Calculated properties

When the reaction Al(CH3)2(Cp)* → Al(CH3)(Cp)* + CH3* on Al/Ni-terminated NiAl(110) is calculated with harmonic transition-state theory on RPBE//rev-vdW-DF2 (remark: the reactant is unbound in this method, so this means little), the log10(k1/s⁻¹), forward step, T = 200 °C is 12.6, the log10(k1/s⁻¹), forward step, T = 300 °C is 12.8 and the log10(k1/s⁻¹), forward step, T = 400 °C is 12.9.
When a surface O atom (bonded to H, Ga and In; 0.3 Å below the surface's top heavy atom; one of 2 alike) of amorphous InGaZnO4 with 6.9 OH groups/nm² is calculated with HSE06 ΔSCF on r2SCAN+rVV10 geometries (remark: its lab check passed, but had no case like this; one small patch, and a learned potential made the glass; the surface is metastable, as it has a lower form), the O 1s photoelectron peak position on a vacuum-referenced binding-energy scale calibrated with one experimental line is 537.22 eV and the O 1s CLS relative to the substrate component is 2.68 eV.
We ran harmonic transition-state theory on rev-vdW-DF2 on the reaction CH2C* → CH2* + C* on Mo/N-terminated β-Mo2N(001) (remark: this method missed its lab check on barriers) and found that its log10(k1/s⁻¹), forward step, T = 200 °C is 0.8, its log10(k1/s⁻¹), forward step, T = 300 °C is 3.0, its log10(k1/s⁻¹), forward step, T = 400 °C is 4.5 and its lg(k_rev/s⁻¹) at 300 °C, site-normalised, unit coverages is 0.0.
When adsorbed O3 on bare Pd(111) (coverage 0.95 per nm², reacted: split into O2 (on Pd) and O (on Pd), 1 O-O bond opened) is calculated with vdW-DF2 (remark: the same calculation in r2SCAN+rVV10 missed its lab check; other products may be lower), the reactive adsorption energy from the gas (negative if exothermic) is -3.59 eV.
When removal of one neutral hydrogen atom from gaseous WHCl4⁻ to leave WCl4⁻ is calculated with ωB97M-V//ωB97X-D3(BJ) (remark: not checked against measurements), the ΔE of dissociation at 0 K is 2.76 eV.
We ran r2SCAN+rVV10 on the polar Pca2₁ phase of HfO2 with 6.25 cat.% Gd and compensating vacancies on 1.56% of O sites ((111) epitaxial film, 0% biaxial strain, alloy modeled by one Hf30Gd2O63 SQS) and found that its average volume per cation is 33.58 Å³, its avg. polar displacement of anions vs. ideal fluorite lattice sites is 0.273 angstrom and its mean of the two in-plane normal stresses (positive in tension) is 0.2 GPa.
We ran scalar-relativistic r2SCAN on a two-atom system of uncharged I and Xe in free space (unrestricted formalism, lowest electronic state obtained) and found that its net unpaired electron count at an internuclear distance of 0.35 Å is 1, its net unpaired electron count at an internuclear distance of 0.4 Å is 1, its net unpaired electron count at an internuclear distance of 0.45 Å is 1, its net unpaired electron count at an internuclear distance of 0.5 Å is 1, its net unpaired electron count at an internuclear distance of 0.7 Å is 1 and its net unpaired electron count at an internuclear distance of 0.8 Å is 5.
We ran TASK on interstitial H near the interface of Si3N4 on the polar faces of Al0.25Ga0.75N (3.6 Å into the Al0.25Ga0.75N from interface 1, the metal face, (0001), of Al0.25Ga0.75N against Si3N4, bonded to 1 N at charge +1, bonded to 1 Al + 2 Ga at charge -1) (remark: one site in one model; the H stays a proton, with its electrons on the stack's own atoms; its depth differs with its charge; the same calculation in HSE06 missed its lab check) and found that its effective correlation energy U for defect charge q = 0 is -1.28 eV.
We ran r2SCAN on r2SCAN+rVV10 geometries on a C atom (bonded to H, 2 C and Ru, and to Ru of the surface) of intact adsorbed Ru(EtCp)2 on bare RuAl(110) (coverage 1.00 per nm²) (remark: partly dissociated, with a bond stretched by over 18%; at best metastable, as a reacted form is lower) and found that its initial-state Bader charge of C (no core hole) is -0.23 e, its Bader charge of C with the core hole (hole charge included) is -1.19 e and its increase in the adsorbate's Bader electron population with the core hole (an overestimate of the charge transfer) is 0.83.
When the F(O)-V(Ga) complex in beta-Ga2O3 (charge -1, spin 1/2, on the Ga site with 4 O at a mean 1.84 Å and the O site with 3 Ga at a mean 1.91 Å, about Cs symmetry, nucleus: Ga with 4 O at 1.82 to 1.86 Å, 4.28 Å from the atom with the most spin) is calculated with r2SCAN on HSE06 geometries, the CQ(⁶⁹Ga) is 15.4 MHz and the site spin magnetisation (Voronoi-cell integration) is 0.000 electrons.
We ran rev-vdW-DF2//r2SCAN+rVV10 on the reaction HfCl3* + F* + HCl(g) → HfCl4* + HF(g) at a top Hf atom (originally bonded to already come out onto the surface, 6.3 Å from its site, and has 6 F) on m-HfO2(-111) fluorinated to 18.3 F per nm² (on a reconstructed surface, cell area 1.31 nm²) (remark: not checked against measurements; a state may be metastable; includes a rearrangement of the surface; the surface has many rebuilt forms, and lower ones may exist; the surface is metastable, as it has a lower form) and found that its ligand-uptake reaction energy is 0.58 eV.
We ran HSE06 on the Na(Mg)-V(O) complex in rock salt MgO (charge-state-specific ground-state geometry) (remark: not checked against measurements) and found that its relaxation volume ΔV_rel of the -1 charge state, Fermi energy at the valence band edge is 7.7 Å³, its trace of the relaxation volume tensor for q = -1, EF at the CBM is -2.7 Å³, its lower bound over defect orientations of the formation energy change per unit tensile biaxial strain in the (001) plane, charge -1, Fermi level at VBM is -135 meV/%, its (dE_f/dε_∥)_max over orientations, (001) biaxial strain, tension positive, q = -1, EF = E_VBM is -96 meV/%, its strain derivative of the defect formation energy for uniaxial stress along [110] (tensile strain positive), charge state -1, EF at the VBM, minimum over defect orientations is -64 meV/% and its max ∂E_form/∂ε for [110] uniaxial stress, tension positive, maximum taken over orientations, charge state q = -1, εF = VBM is -46 meV/%.
When Cd2Lu (P6/mmm) (single-crystalline, (10-10) top surface, I ∥ [0001], specularity parameter p = 0 at all surfaces) is calculated with PBEsol + a Boltzmann size-effect model (remark: not checked against measurements; its bulk resistivity comes from a calculation that missed its lab check; the phonons aren't converged; the lattice has imaginary phonons at 295 K in one or more functionals), the resistivity of a 5 nm wide square wire at 295 K is 21.6 μΩ·cm, the resistivity of a 10 nm wide square wire at 295 K is 17.2 μΩ·cm and the resistivity of a 20 nm wide square wire at 295 K is 15.1 μΩ·cm.
When solid Ga(C6H14PSe2)3 (C6H14PSe2 has SMILES CC(C)P(=[Se])([Se-])C(C)C) (molecular crystal, space group P21/c, 4 formula units per primitive cell) is calculated with PBE0-D4//rev-vdW-DF2 (remark: the same calculation in rev-vdW-DF2 missed its lab check on differences between like compounds; the molecule's bonding changes as it leaves the crystal), the static sublimation energy without vibrational contributions is 187.8 kJ/mol, the ΔH_sub(298 K) estimated as ΔE_static − 2RT is 182.8 kJ/mol and the D4 dispersion correction to the static sublimation energy is 199.6 kJ/mol.
We ran RPBE//rev-vdW-DF2 on the reaction CHC* + O* → C2* + OH* on Rh(211) and found that its activation barrier from reactants adsorbed at infinite separation is 2.18 eV.
When the F-transfer step from adsorbed BHF to the Mo(110) surface, BHF* → BH* + F* is calculated with rev-vdW-DF2 (remark: this method missed its lab check), the Ea from the adsorbed reactant is 1.14 eV.
When the gas-phase dissociative electron attachment e⁻ + ZnEt(OEt) → ZnEt⁻ + OEt is calculated with r2SCAN-D4//ωB97X-D3(BJ) (remark: not checked against measurements; a structure keeps a stray imaginary mode), the reaction threshold energy from thermochemistry at 0 K is 2.79 eV.
When the polar Pca2₁ phase of HfO2 with 3.12 cat.% Sr and compensating vacancies on 1.56% of O sites ((111) epitaxial film, 0% biaxial strain, alloy modeled by one Hf31SrO63 SQS, polarization reversal of 32 formula units along the lowest path found without constraints) is calculated with r2SCAN (remark: not checked against measurements), the polarization reversal barrier is 49.7 meV per formula unit.
When rock salt HPd (r2SCAN-optimized geometry) is calculated with HSE06 + Boltzmann transport with a constant mean free path (remark: the same calculation in r2SCAN missed its lab check; the lattice has imaginary phonons at 295 K in one or more functionals), the normal Hall coefficient at 295 K (low field, negative for n-type conduction) is -0.253 ×10⁻¹⁰ m³/C.
We ran transition-state theory on r2SCAN+rVV10 on the reaction Hf(OtBu)4 → C16H35HfO4* + H* (by C-H scission; Hf(OtBu)4 = tetrakis(tert-butoxo)hafnium) at a full inhibitor layer of trimethoxy(propyl)silane (bound by Si(nPr)(OMe)3 → SiC5H13O2* + CH2O* + ½ H2; 2.0 per nm²) on bare W(110) (1.48 nm² cell, gas at 10 Pa) (remark: not checked against measurements; an unconfirmed saddle; assumes that the H is carried off; the inhibitors move aside, over an unknown barrier; with estimated vibrations) and found that its log₁₀ of the net reaction rate per surface site (s⁻¹) at 150 °C, side reactions ignored is -16.6, its log₁₀ of the net reaction rate per surface site (s⁻¹) at 250 °C, side reactions ignored is -14.8 and its log₁₀ of the net reaction rate per surface site (s⁻¹) at 350 °C, side reactions ignored is -13.6.
When a free-standing 1.84 nm thick (111) film of CoSi2 (Fm-3m) (18 atomic layers, both faces Si-terminated and cut 0.77 Å above the next Co layer, with 8.2 N atoms/nm² adsorbed in an ordered layer on the top face, 300 K, current along [10-1]) is calculated with PBEsol on rescaled r2SCAN geometries (remark: not checked against measurements), the ballistic conductance per unit width is 15.2 G₀/nm, the ballistic conductance normalised to cross-sectional area is 0.641 ×10¹⁵ S/m², the per-area ballistic conductance ratio (G/A)/(G/A)_bulk is 0.798, the σ/σ_bulk (same constant τ) is 0.592 and the G_bal/G_bal,clean along the same crystal direction is 0.790.
We ran r2SCAN+rVV10 on the reaction pyrrole → C4H4N* + H* (by C-H scission, with the H going to the surface's N) on bare TiN(100) slab (A = 1.16 nm² per cell) (remark: its electronic state is in doubt) and found that its newly formed H-N bond length in the product is 1.04 angstrom.
We ran rev-vdW-DF2 on r2SCAN+rVV10 geometries on the reaction Y-O + H2O → Y-OH + H-O of one molecule with one Y-O bond in amorphous Y2Si2O7 (at one 2.31 Å bond picked as typical, with the attacked Y bonded to 7 O, and the leaving O to 1 Si and 2 Y at angles of 87° and 127° to the bond) (remark: not checked against measurements; a learned potential made the glass; other bonds change too; the search is unsure in glasses with a metal) and found that its E(pre-reaction complex) − E(empty glass) − E(free molecule) is 0.04 eV.
When one Rh atom on free-standing pristine graphene, at 6% biaxial tension (where it lands) is calculated with r2SCAN+rVV10, the Rh Bader charge is 0.39 e, the Hirshfeld spin moment of Rh is 0.86 Bohr magnetons, the M_tot is 1 Bohr magnetons and the distance of closest approach between Rh and C atoms is 2.26 angstrom.